Relaxed structures from a DFT study of an O vacancy near the interface of amorphous ZrO2 on amorphous Al2O3

They can include metastable forms and reference structures, such as a clean host or a free molecule. Learned potentials proposed many of the starting structures, and made any amorphous part.

A reaction's end (Al52H2O157Zr40, charge +2), relaxed in r2SCAN:
251
Lattice="11 0 0 0 11 0 0 0 23.5601" pbc="T T T"
O 0.723 4.49 0.209
Al 3.286 7.144 0.158
Zr 0.039 6.538 0.263
Zr 4.644 2.211 0.426
Zr 1.118 9.471 0.369
O 7.114 7.268 0.466
O 2.353 0.135 0.611
O 9.607 3.08 0.579
O 3.752 5.412 0.592
Zr 8.138 1.758 0.824
O 8.861 10.877 0.922
Zr 8.044 8.941 1.038
O 10.077 8.252 1.092
Zr 4.513 9.977 1.11
O 1.698 7.558 1.332
O 4.412 7.779 1.469
O 7.424 4.99 1.599
O 0.874 1.928 1.678
O 6.394 9.916 1.796
Zr 5.353 5.771 1.923
O 4.388 1.03 2.012
O 5.01 3.631 2.009
Zr 0.037 3.773 2.219
O 10.206 5.812 2.151
O 0.747 9.839 2.398
O 7.031 1.516 2.586
Zr 2.096 0.581 2.786
O 3.342 9.846 2.782
O 1.653 4.334 3.095
Zr 10.613 8.147 3.089
O 8.503 9.026 3.115
Zr 2.962 7.916 3.322
Zr 8.326 5.34 3.387
O 3.942 6.133 3.415
O 6.665 6.702 3.383
Zr 5.219 2.346 3.574
O 9.523 3.607 3.625
Zr 7.352 10.737 3.664
O 1.191 7.132 3.97
O 3.332 1.567 4.134
O 9.099 0.745 4.158
O 6.955 3.885 4.195
O 9.369 6.987 4.397
O 0.995 0.762 4.488
O 5.963 9.469 4.486
Zr 2.715 4.942 4.65
O 4.439 3.856 4.703
Zr 7.445 7.904 4.9
Zr 8.376 2.498 5.013
O 10.84 9.004 5.012
O 6.524 1.349 5.121
O 3.393 8.3 5.28
Zr 10.404 10.882 5.524
O 8.353 9.77 5.606
O 1.818 3.375 5.669
O 7.53 5.949 5.695
Zr 2.37 1.401 5.995
Zr 5.86 4.698 5.979
Zr 10.926 7.145 6.035
O 1.605 5.899 6.147
Zr 4.759 9.415 6.213
O 4.173 0.391 6.323
O 10.026 1.969 6.296
O 10.191 5.186 6.306
O 4.162 5.838 6.453
O 7.696 3.451 6.705
O 6.514 8.28 6.697
O 1.316 10.867 6.792
O 4.867 3.23 7.193
Zr 0.732 4.128 7.222
O 1.094 8.082 7.443
Zr 5.762 1.406 7.478
Zr 8.492 5.263 7.547
Zr 2.892 6.903 7.62
O 9.335 7.355 7.649
Zr 7.819 9.682 7.594
O 9.92 10.453 7.571
O 7.782 0.804 7.695
O 1.552 2.323 7.938
O 6.429 5.303 7.967
O 3.75 8.734 8.022
O 5.832 10.335 7.964
Zr 9.548 1.621 8.277
O 10 3.75 8.447
Zr 0.741 9.867 8.441
O 1.528 5.491 8.538
O 4.007 1.024 8.919
Zr 5.085 4.249 9.014
O 6.185 2.451 9.235
O 4.071 6.094 9.431
O 10.988 0.736 9.543
O 8.402 9.307 9.526
O 8.591 5.604 9.583
Zr 4.314 10.067 9.568
O 3.21 3.651 9.745
Zr 2.234 1.786 9.794
O 2.18 10.444 9.832
Zr 9.468 7.465 9.913
O 0.069 8.716 10.054
O 8.934 2.189 10.153
O 5.783 8.509 10.207
O 2.285 7.423 10.408
Zr 2.138 5.336 10.47
Zr 9.599 4.078 10.622
O 0.832 3.726 10.664
O 5.837 10.978 10.718
Zr 5.6 1.922 11.103
O 5.561 4.082 11.064
O 10.639 6.065 11.124
Zr 4.444 7.313 11.111
Zr 7.29 9.633 11.209
Zr 10.174 0.876 11.48
O 3.681 1.636 11.471
O 3.676 9.188 11.47
O 8.459 7.846 11.616
Zr 1.558 9.003 11.566
O 1.266 1.448 11.792
O 8.212 0.36 11.961
O 8.204 4.498 12.158
O 3.256 5.857 12.213
O 10.167 2.781 12.294
Al 6.476 4.867 12.272
O 6.142 6.598 12.255
O 10.912 10.107 12.328
Al 0.884 3.197 12.392
Al 2.72 1.229 12.923
O 6.464 2.133 12.94
Al 10.776 6.287 12.885
Al 7.563 7.361 13.119
O 1.134 7.462 13.069
O 7 9.111 13.206
O 0.705 4.807 13.276
O 2.089 10.467 13.424
Al 8.102 1.371 13.52
O 2.217 2.905 13.58
O 9.111 6.311 13.746
O 4.243 0.634 13.81
Al 2.711 6.573 13.763
O 9.805 0.782 13.863
O 6.565 4.623 14.048
O 3.631 8.164 14.02
Al 8.358 4.551 14.067
Al 0.275 10.689 14.075
Al 5.607 1.536 14.383
Al 3.601 10.01 14.383
O 8.645 2.859 14.475
O 7.024 0.504 14.745
O 4.305 5.868 14.71
Al 1.533 4.089 14.869
O 6.788 7.269 14.906
H 1.368 8.27 14.92
Al 6.872 9.742 14.853
O 0.831 1.201 15.098
Al 10.209 2.131 15.103
Al 4.971 7.552 15.072
Al 5.311 4.575 15.258
O 1.917 5.857 15.345
O 5.193 9.472 15.405
H 1.807 8.534 15.464
O 10.722 9.697 15.462
O 5.156 2.8 15.551
O 10.841 3.868 15.558
O 8.205 9.164 15.872
O 3.047 10.752 15.935
O 8.373 5.175 16.016
Al 8.205 7.327 16.07
Al 2.165 1.301 16.229
O 2.364 3.172 16.194
O 10.029 7.039 16.405
O 9.597 1.236 16.5
Al 10.112 5.198 16.52
Al 9.323 10.419 16.586
Al 0.078 8.461 16.722
Al 2.722 6.475 16.83
O 4.284 7.407 16.782
O 5.662 4.931 17.026
Al 4.294 10.296 17.187
Al 5.422 2.4 17.321
Al 7.375 4.736 17.422
O 5.235 0.732 17.471
O 7.167 2.902 17.477
O 1.549 7.704 17.508
O 7.318 7.109 17.635
Al 8.416 1.673 17.694
O 7.979 10.989 17.795
O 2.436 1.501 17.941
O 10.342 9.674 17.877
Al 2.504 3.336 17.977
O 3.03 5.209 18.009
Al 5.605 7.627 17.986
O 10.124 4.705 18.168
O 5.51 9.338 18.162
O 2.905 10.005 18.378
O 4.314 3.185 18.549
Al 4.738 4.98 18.646
Al 6.853 10.237 18.884
Al 2.079 8.607 18.968
O 7.763 5.102 19.088
O 9.109 2.135 19.219
O 1.232 3.599 19.231
O 5.223 6.569 19.299
Al 8.044 6.975 19.424
Al 2.651 0.458 19.459
Al 0.161 5.011 19.548
Al 10.644 10.386 19.506
O 7.654 8.839 19.63
O 0.829 0.642 19.755
Al 8.805 3.838 19.775
O 9.724 6.91 19.824
O 0.664 9.015 19.932
O 6.659 0.437 20.232
O 1.13 6.284 20.234
O 3.043 7.909 20.222
Al 1.014 2.279 20.441
O 5.289 4.441 20.401
O 2.756 1.961 20.481
Al 3.941 3.206 20.644
O 9.417 10.849 20.649
Al 8.241 1.288 20.659
Al 10.999 7.607 20.729
O 3.734 10.609 20.746
O 10.195 4.2 20.828
O 7.738 3.056 20.933
Al 2.707 6.323 21.098
O 7.214 6.93 21.068
Al 5.683 6.063 21.177
Al 5.267 0.261 21.439
O 2.958 4.523 21.39
Al 7.256 8.671 21.358
Al 3.965 8.872 21.422
O 5.051 2.225 21.627
O 5.672 9.352 21.646
Al 6.378 3.436 21.879
O 4.322 6.934 21.967
O 0.462 2.438 22.132
O 8.388 1.159 22.421
O 0.135 8.077 22.418
O 8.399 9.251 22.533
Al 9.415 10.73 22.534
Al 10.337 3.833 22.65
O 6.391 5.064 22.562
O 1.949 6.332 22.73
O 9.418 5.493 22.984
O 0.125 10.978 23.008
O 3.129 8.916 23.078
O 5.095 0.308 23.224
Al 2.486 4.536 23.18
Al 1.274 1.5 23.504
O 6.58 2.716 23.533
O 2.77 2.762 23.458
Al 7.736 5.705 23.532

A reaction's end (Al52H2O157Zr40, charge +2), relaxed in r2SCAN:
251
Lattice="11 0 0 0 11 0 0 0 23.5601" pbc="T T T"
O 0.732 4.458 0.208
Zr 0.043 6.504 0.225
Al 3.224 7.05 0.346
Zr 4.649 2.145 0.433
O 7.213 7.242 0.433
Zr 1.127 9.434 0.407
O 2.362 0.082 0.629
O 9.595 3.081 0.565
O 3.736 5.333 0.666
Zr 8.13 1.758 0.813
O 8.88 10.883 0.909
O 10.132 8.24 1.047
Zr 8.079 8.92 1.022
Zr 4.525 9.93 1.194
O 1.673 7.491 1.385
O 7.432 4.946 1.573
O 4.428 7.687 1.587
O 0.871 1.892 1.67
O 6.423 9.875 1.795
O 4.395 0.965 2.039
O 5.024 3.561 2.016
Zr 5.356 5.685 1.983
O 10.201 5.801 2.105
Zr 0.047 3.741 2.201
O 0.726 9.823 2.393
O 7.027 1.481 2.566
Zr 2.085 0.555 2.796
O 3.317 9.795 2.836
O 1.647 4.322 3.087
Zr 10.629 8.1 3.07
O 8.536 8.997 3.089
Zr 8.336 5.316 3.363
O 6.683 6.671 3.364
Zr 2.996 7.862 3.416
O 3.964 6.066 3.487
Zr 5.216 2.29 3.592
O 9.529 3.591 3.607
Zr 7.371 10.706 3.655
O 1.198 7.112 3.996
O 9.103 0.737 4.134
O 3.304 1.559 4.122
O 6.953 3.875 4.176
O 9.371 6.954 4.373
O 0.986 0.747 4.484
O 5.96 9.428 4.463
O 4.436 3.792 4.72
Zr 2.705 4.879 4.675
Zr 7.451 7.878 4.889
Zr 8.375 2.488 4.998
O 10.828 8.984 4.984
O 6.533 1.323 5.101
O 3.4 8.231 5.354
Zr 10.398 10.864 5.503
O 8.342 9.762 5.571
O 1.778 3.34 5.661
O 7.51 5.938 5.692
Zr 2.37 1.38 6.003
Zr 5.846 4.676 5.982
Zr 10.921 7.135 6.026
O 1.594 5.873 6.144
Zr 4.781 9.401 6.223
O 4.191 0.37 6.261
O 10.012 1.961 6.274
O 10.174 5.189 6.293
O 4.142 5.786 6.464
O 7.679 3.434 6.689
O 6.526 8.265 6.688
O 1.318 10.847 6.774
O 4.843 3.206 7.195
Zr 0.708 4.127 7.221
O 1.083 8.078 7.426
Zr 5.747 1.391 7.465
Zr 8.474 5.262 7.536
O 9.91 10.443 7.533
Zr 2.88 6.904 7.614
O 9.308 7.372 7.621
Zr 7.825 9.675 7.576
O 7.769 0.796 7.675
O 1.524 2.318 7.917
O 5.828 10.322 7.94
O 6.412 5.27 7.966
O 3.757 8.73 8.019
Zr 9.522 1.634 8.254
O 9.965 3.763 8.417
Zr 0.719 9.864 8.43
O 1.521 5.485 8.523
O 3.951 0.996 8.811
Zr 5.057 4.225 9.017
O 6.155 2.427 9.231
O 4.07 6.079 9.41
O 10.945 0.734 9.505
O 8.4 9.351 9.508
O 8.561 5.626 9.563
Zr 4.293 10.071 9.558
Zr 2.246 1.789 9.747
O 3.174 3.663 9.766
O 2.162 10.445 9.816
Zr 9.433 7.488 9.899
O 0.041 8.73 10.031
O 8.898 2.22 10.122
O 5.791 8.532 10.172
O 2.267 7.446 10.298
Zr 2.098 5.383 10.467
O 0.76 3.791 10.615
Zr 9.569 4.11 10.616
O 5.823 10.995 10.659
Zr 5.673 1.927 11.128
O 5.58 4.084 11.065
O 10.604 6.128 11.087
Zr 4.473 7.298 11.053
Zr 7.274 9.667 11.187
Zr 10.142 0.903 11.438
O 3.737 1.599 11.394
Zr 1.548 9.012 11.525
O 3.67 9.156 11.452
O 8.426 7.893 11.598
O 1.277 1.496 11.702
O 8.168 0.419 11.94
O 8.225 4.523 12.168
O 3.232 5.972 12.201
O 6.142 6.604 12.218
O 10.153 2.776 12.265
Al 0.858 3.225 12.322
Al 6.495 4.872 12.29
O 10.92 10.167 12.268
Al 2.734 1.291 12.831
Al 10.736 6.361 12.85
O 6.482 2.204 12.97
O 1.101 7.537 13.007
Al 7.52 7.404 13.11
O 0.644 4.851 13.183
O 6.937 9.157 13.171
O 2.238 2.988 13.449
O 2.101 10.547 13.372
Al 8.109 1.415 13.53
O 9.076 6.394 13.708
Al 2.699 6.717 13.744
O 4.221 0.734 13.819
O 9.787 0.806 13.851
Al 0.299 10.766 13.99
Al 8.386 4.629 14.136
O 6.594 4.69 14.069
O 3.539 8.281 14.127
Al 5.621 1.59 14.397
Al 3.558 10.095 14.398
O 8.655 2.908 14.481
O 7.015 0.524 14.732
Al 1.525 4.235 14.734
O 4.343 5.945 14.692
Al 6.842 9.75 14.837
O 0.857 1.322 14.941
O 6.729 7.383 14.913
Al 10.228 2.208 15.076
O 1.906 5.988 15.193
Al 4.877 7.608 15.161
Al 5.334 4.657 15.286
O 10.784 9.758 15.361
O 10.886 3.921 15.528
O 5.166 9.554 15.469
O 5.205 2.852 15.563
O 8.22 9.221 15.816
Al 2.268 1.537 15.928
O 3.051 10.894 15.934
O 2.53 3.407 15.97
O 8.448 5.265 15.998
Al 8.166 7.356 16.059
O 9.953 7.157 16.356
O 9.643 1.249 16.472
Al 0.057 8.505 16.54
Al 9.34 10.451 16.499
Al 10.304 5.298 16.621
O 4.142 7.457 16.841
Al 2.434 6.414 16.883
H 1.62 8.152 16.935
O 5.793 4.94 17.045
Al 4.325 10.381 17.143
Al 5.492 2.451 17.314
Al 7.548 4.724 17.439
O 5.309 0.773 17.46
O 7.241 2.906 17.486
O 0.811 5.828 17.526
O 2.262 1.791 17.621
O 7.274 7.204 17.633
Al 8.467 1.67 17.68
Al 2.531 3.575 17.787
O 10.392 9.686 17.822
O 8.036 10.972 17.807
O 3.223 5.265 17.98
Al 5.518 7.638 17.999
O 9.802 4.467 18.166
O 5.415 9.367 18.232
O 4.323 3.172 18.517
O 2.887 10.333 18.451
Al 4.862 4.973 18.642
H 0.668 8.831 18.901
Al 6.839 10.242 18.862
Al 2.288 0.894 19.03
O 1.293 3.696 19.088
Al 0.254 5.155 19.139
O 9.104 2.03 19.243
O 7.699 5.149 19.157
O 5.264 6.577 19.351
Al 8.038 7 19.381
Al 10.477 10.575 19.383
O 0.61 0.871 19.571
O 7.654 8.86 19.628
Al 8.875 3.826 19.701
O 9.786 6.996 19.656
O 0.76 9.116 19.836
Al 2.656 9.431 19.882
O 6.614 0.384 20.257
O 1.128 6.236 20.279
O 2.635 1.955 20.37
Al 0.828 2.562 20.419
O 5.288 4.387 20.404
O 3.065 7.893 20.424
Al 3.906 3.149 20.562
Al 8.2 1.278 20.663
O 10.372 4.01 20.726
Al 0.039 7.549 20.699
O 9.384 10.804 20.67
O 7.754 3.054 20.886
O 3.663 10.315 21.001
Al 5.785 6.01 21.145
Al 2.707 6.242 21.13
O 7.303 6.931 21.079
O 2.944 4.445 21.406
Al 7.353 8.662 21.364
Al 5.23 0.164 21.478
O 4.994 2.139 21.569
Al 4.169 8.588 21.729
Al 6.351 3.383 21.806
O 5.776 9.296 21.763
O 4.421 6.799 22.023
O 0.486 2.39 22.173
O 0.216 8.074 22.349
O 8.409 1.158 22.415
O 6.462 5.003 22.515
O 8.495 9.223 22.539
Al 10.36 3.788 22.619
Al 9.442 10.734 22.555
O 1.99 6.29 22.774
O 9.456 5.452 22.897
O 0.166 10.926 22.984
Al 2.498 4.469 23.201
O 3.204 8.798 23.249
O 5.063 0.244 23.253
Al 1.295 1.449 23.501
O 2.782 2.7 23.475
O 6.55 2.654 23.472
Al 7.769 5.657 23.501

A reaction's end (Al52H2O157Zr40, charge +2), relaxed in r2SCAN:
251
Lattice="11 0 0 0 11 0 0 0 23.5601" pbc="T T T"
O 0.741 4.434 0.16
Zr 0.051 6.49 0.159
Al 3.252 7.025 0.295
Zr 4.631 2.13 0.426
O 7.264 7.271 0.364
Zr 1.147 9.404 0.37
O 9.611 3.031 0.517
O 2.373 0.067 0.601
O 3.747 5.297 0.625
Zr 8.118 1.74 0.798
O 8.897 10.889 0.937
O 10.158 8.224 1.033
Zr 8.117 8.931 1.017
Zr 4.546 9.91 1.167
O 1.694 7.459 1.357
O 7.423 4.955 1.54
O 0.897 1.883 1.642
O 4.444 7.644 1.565
O 6.438 9.856 1.789
O 4.387 0.949 2.03
O 5.007 3.542 2.034
Zr 5.341 5.647 1.975
O 10.201 5.774 2.08
Zr 0.053 3.729 2.169
O 0.755 9.792 2.376
O 7.022 1.469 2.563
Zr 2.092 0.525 2.764
O 3.338 9.766 2.801
Zr 10.635 8.081 3.05
O 1.63 4.275 3.128
O 8.559 8.98 3.089
Zr 8.348 5.301 3.316
O 6.692 6.649 3.363
Zr 2.994 7.837 3.374
O 3.953 6.029 3.477
Zr 5.225 2.262 3.597
O 9.531 3.57 3.576
Zr 7.391 10.697 3.647
O 1.191 7.094 3.996
O 9.115 0.739 4.137
O 3.314 1.516 4.119
O 6.97 3.879 4.184
O 9.372 6.924 4.367
O 0.998 0.723 4.471
O 5.978 9.426 4.456
Zr 2.723 4.847 4.685
O 4.449 3.751 4.758
Zr 7.455 7.856 4.882
Zr 8.381 2.488 5.002
O 10.831 8.973 4.974
O 6.556 1.316 5.101
O 3.411 8.242 5.307
Zr 10.404 10.856 5.493
O 8.35 9.758 5.569
O 1.817 3.309 5.721
O 7.487 5.947 5.746
Zr 2.386 1.345 5.982
Zr 5.85 4.654 6.02
Zr 10.952 7.12 5.995
O 1.606 5.85 6.143
Zr 4.787 9.393 6.202
O 4.204 0.368 6.286
O 10.02 1.958 6.295
O 10.176 5.196 6.323
O 4.157 5.792 6.454
O 7.676 3.429 6.702
O 6.526 8.27 6.681
O 1.329 10.829 6.774
Zr 0.697 4.104 7.232
O 4.847 3.193 7.261
O 1.082 8.049 7.432
Zr 5.77 1.384 7.527
O 9.92 10.437 7.523
Zr 8.463 5.261 7.556
Zr 2.894 6.874 7.623
O 9.277 7.388 7.65
Zr 7.835 9.665 7.569
O 7.791 0.793 7.718
O 5.835 10.312 7.945
O 1.458 2.286 7.997
O 6.408 5.228 8.024
O 3.771 8.701 8.007
Zr 9.551 1.623 8.289
O 9.961 3.764 8.443
Zr 0.703 9.856 8.421
O 1.565 5.429 8.526
O 3.94 0.992 8.844
Zr 5.095 4.154 9.101
O 6.157 2.367 9.314
O 4.087 6.03 9.448
O 8.412 9.383 9.518
Zr 4.289 10.057 9.539
O 10.877 0.669 9.584
O 8.553 5.62 9.588
Zr 2.264 1.773 9.767
O 2.149 10.445 9.804
O 3.195 3.608 9.876
Zr 9.426 7.496 9.873
O 0.046 8.714 10.029
O 8.933 2.244 10.174
O 5.81 8.509 10.184
O 2.285 7.435 10.292
Zr 2.108 5.375 10.478
Zr 9.576 4.137 10.645
O 5.81 10.966 10.634
O 0.752 3.812 10.668
O 10.589 6.141 11.078
Zr 4.466 7.299 11.061
O 5.607 3.993 11.163
Zr 7.263 9.668 11.17
Zr 5.757 1.855 11.303
O 3.668 9.165 11.413
Zr 10.07 0.955 11.518
Zr 1.538 9.036 11.49
O 3.826 1.465 11.592
O 8.429 7.891 11.579
O 1.292 1.537 11.73
O 8.014 0.559 11.968
O 8.211 4.493 12.205
O 3.24 5.938 12.199
O 6.145 6.609 12.229
Al 6.485 4.886 12.332
O 10.888 10.195 12.285
O 10.182 2.808 12.373
Al 0.876 3.249 12.374
Al 10.72 6.422 12.824
Al 2.663 1.249 12.882
O 1.099 7.576 12.953
Al 7.544 7.409 13.09
O 0.696 4.936 13.156
O 6.993 9.165 13.161
O 6.212 2.018 13.264
O 2.113 10.476 13.312
O 2.179 2.961 13.618
Al 7.951 1.36 13.661
O 9.078 6.406 13.704
Al 2.683 6.731 13.703
O 9.702 0.749 13.888
O 3.617 8.222 13.972
Al 0.243 10.727 14.022
O 6.594 4.726 14.097
Al 8.379 4.606 14.162
O 3.74 0.953 14.428
Al 3.459 9.951 14.394
O 8.581 2.868 14.512
O 4.296 5.946 14.723
Al 5.466 1.421 14.848
Al 1.385 4.49 14.768
O 6.994 0.42 14.879
O 0.865 1.285 14.914
O 6.716 7.449 14.934
Al 6.857 9.649 14.859
Al 10.194 2.177 15.047
Al 4.863 7.596 15.143
O 1.824 6.208 15.194
Al 5.341 4.714 15.32
Al 2.404 2.038 15.447
O 5.112 9.574 15.358
O 10.881 9.729 15.449
O 10.791 3.968 15.453
O 5.093 2.99 15.622
O 8.27 9.191 15.824
O 2.462 3.774 15.953
O 8.41 5.282 15.993
O 2.837 10.044 16.046
Al 8.175 7.347 16.088
H 1.949 10.3 16.308
O 9.945 7.137 16.397
O 9.641 1.255 16.481
Al 9.327 10.453 16.547
Al 10.251 5.301 16.632
Al 0.028 8.48 16.706
O 5.122 0.819 16.834
O 4.199 7.531 16.846
Al 2.383 6.473 16.93
O 5.828 5.021 17.074
H 1.59 8.098 17.123
Al 4.327 10.255 17.128
O 2.444 1.814 17.233
Al 5.418 2.466 17.302
O 7.169 2.876 17.476
Al 7.573 4.694 17.468
O 0.786 5.755 17.496
Al 8.449 1.679 17.676
Al 2.515 3.659 17.738
O 7.325 7.242 17.678
O 7.967 10.997 17.775
O 10.312 9.677 17.865
O 3.232 5.335 18.021
Al 5.571 7.661 18.009
O 9.712 4.453 18.126
O 5.539 9.428 18.194
O 4.309 3.189 18.5
O 3.002 10.442 18.478
Al 4.881 5.017 18.648
Al 2.254 1.008 18.728
Al 6.98 10.171 18.942
O 1.24 3.674 18.982
O 9.034 2.084 19.238
O 7.679 5.141 19.19
Al 0.205 5.186 19.157
O 0.591 0.949 19.313
O 5.291 6.616 19.369
Al 8.11 6.972 19.413
Al 10.631 10.484 19.432
O 9.872 6.916 19.637
Al 8.859 3.839 19.729
O 7.769 8.825 19.711
Al 2.567 9.532 19.912
O 0.804 9.268 20.006
O 6.626 0.398 20.217
O 2.638 1.952 20.176
O 1.192 6.265 20.205
Al 0.83 2.53 20.319
O 5.304 4.384 20.379
O 3.086 7.958 20.379
Al 3.902 3.135 20.513
Al 0.17 7.667 20.584
O 9.459 10.891 20.647
Al 8.216 1.292 20.666
O 10.398 4.046 20.675
O 7.813 3.079 20.989
O 3.691 10.33 21.027
Al 5.791 6.008 21.137
Al 2.739 6.277 21.07
O 7.346 6.882 21.101
O 2.949 4.441 21.34
Al 7.385 8.598 21.437
Al 5.244 0.164 21.465
O 4.99 2.135 21.535
Al 4.173 8.618 21.68
O 5.811 9.283 21.748
Al 6.34 3.384 21.816
O 4.42 6.811 21.993
O 0.487 2.358 22.086
O 0.224 8.028 22.329
O 8.316 1.076 22.421
O 6.422 5.004 22.527
O 8.555 9.224 22.537
Al 9.466 10.74 22.512
Al 10.368 3.769 22.575
O 2.011 6.271 22.727
O 9.453 5.415 22.878
O 0.171 10.925 22.991
Al 2.504 4.459 23.131
O 5.097 0.246 23.248
O 3.225 8.785 23.235
O 2.777 2.682 23.408
Al 1.294 1.433 23.461
O 6.521 2.657 23.482
Al 7.768 5.662 23.461
